* diamond cubic Si (Fd-3m), Bi on Si's site: HSE06 total magnetic moment in charge state +1 0 μB, total magnetic moment in charge state 0 1 μB
* wurtzite GaN (P63mc), complex of Ge replacing Ga and a N self-interstitial: HSE06 total magnetic moment in charge state +2 2 μB, total magnetic moment in charge state +1 1 μB, total magnetic moment in charge state 0 0 μB